Computed values

When Cs3Ba2PaS6 (space group C2/m) is calculated with r2SCAN+rVV10 shifted to the HSE06 gap, the onset of direct absorption at 1 per μm is 3.61 eV, the calculated onset above band gap is 0.25 eV, the onset of direct absorption at 10 per μm is 3.69 eV, the direct absorption at 589 nm is 0.00 per μm and the efficiency of an ideal solar cell 0.5 μm thick by direct absorption is 1.0 %.
When Zn2MnS3 (space group Cc) is calculated with r2SCAN shifted to the HSE06 gap, the onset of direct absorption at 1 per μm is 3.51 eV, the calculated onset above band gap is 0.05 eV, the onset of direct absorption at 10 per μm is 3.93 eV, the direct absorption at 589 nm is 0.00 per μm and the efficiency of an ideal solar cell 0.5 μm thick by direct absorption is 1.2 %.
When K2BaNpO5 (space group Immm) is calculated with r2SCAN shifted to the HSE06 gap, the onset of direct absorption at 1 per μm is 4.96 eV, the calculated onset above band gap is 0.90 eV, the onset of direct absorption at 10 per μm is 5.06 eV, the direct absorption at 589 nm is 0.00 per μm and the efficiency of an ideal solar cell 0.5 μm thick by direct absorption is 0.0 %.
When Sm3TbO6 (space group R-3) is calculated with r2SCAN shifted to the HSE06 gap (remark: 4f levels left out), the onset of direct absorption at 1 per μm is 5.52 eV, the calculated onset above band gap is 0.09 eV, the onset of direct absorption at 10 per μm is 6.42 eV, the direct absorption at 589 nm is 0.00 per μm and the efficiency of an ideal solar cell 0.5 μm thick by direct absorption is 0.0 %.
We ran r2SCAN+rVV10 shifted to the HSE06 gap on Rb2SiSe2S (space group C2/m) and found that its onset of direct absorption at 1 per μm is 4.01 eV, its calculated onset above band gap is 0.54 eV, its onset of direct absorption at 10 per μm is 4.35 eV, its direct absorption at 589 nm is 0.00 per μm and its efficiency of an ideal solar cell 0.5 μm thick by direct absorption is 0.2 %.
We ran r2SCAN shifted to the HSE06 gap on BaCrThN4 (space group P2_1/m) and found that its onset of direct absorption at 1 per μm is 2.93 eV, its calculated onset above band gap is 0.24 eV, its onset of direct absorption at 10 per μm is 3.24 eV, its direct absorption at 589 nm is 0.00 per μm and its efficiency of an ideal solar cell 0.5 μm thick by direct absorption is 4.9 %.
We ran r2SCAN+U shifted to the HSE06 gap on Cs3Li2UBr9 (space group P-3m1) and found that its onset of direct absorption at 1 per μm is 3.73 eV, its calculated onset above band gap is 0.80 eV, its onset of direct absorption at 10 per μm is 5.01 eV, its direct absorption at 589 nm is 0.00 per μm and its efficiency of an ideal solar cell 0.5 μm thick by direct absorption is 1.1 %.
We ran r2SCAN shifted to the HSE06 gap+SOC on Bi3ZrNbO9 (space group P21) and found that its onset of direct absorption at 1 per μm is 3.94 eV, its calculated onset above band gap is 0.30 eV, its onset of direct absorption at 10 per μm is 4.41 eV, its direct absorption at 589 nm is 0.00 per μm and its efficiency of an ideal solar cell 0.5 μm thick by direct absorption is 0.1 %.
We ran r2SCAN+U shifted to the HSE06 gap on ordered CeBr0.5Cl2.5 (space group Pm) and found that its onset of direct absorption at 1 per μm is 4.68 eV, its calculated onset above band gap is 0.05 eV, its onset of direct absorption at 10 per μm is 6.66 eV, its direct absorption at 589 nm is 0.00 per μm and its efficiency of an ideal solar cell 0.5 μm thick by direct absorption is 0.0 %.
We ran r2SCAN+U shifted to the HSE06 gap on ilmenite NiTiO3 (space group R-3) and found that its onset of direct absorption at 1 per μm is 4.30 eV, its calculated onset above band gap is 0.01 eV, its onset of direct absorption at 10 per μm is 4.53 eV, its direct absorption at 589 nm is 0.00 per μm and its efficiency of an ideal solar cell 0.5 μm thick by direct absorption is 0.0 %.
We ran r2SCAN shifted to the HSE06 gap+SOC on C4H10I3NOPb (space group P2_12_12_1) and found that its onset of direct absorption at 1 per μm is 3.19 eV, its calculated onset above band gap is 0.14 eV, its onset of direct absorption at 10 per μm is 3.20 eV, its direct absorption at 589 nm is 0.00 per μm and its efficiency of an ideal solar cell 0.5 μm thick by direct absorption is 2.7 %.
We ran r2SCAN+rVV10 shifted to the HSE06 gap on BiI2Br (space group C2/m) and found that its onset of direct absorption at 1 per μm is 3.22 eV, its calculated onset above band gap is 0.31 eV, its onset of direct absorption at 10 per μm is 3.45 eV, its direct absorption at 589 nm is 0.00 per μm and its efficiency of an ideal solar cell 0.5 μm thick by direct absorption is 2.6 %.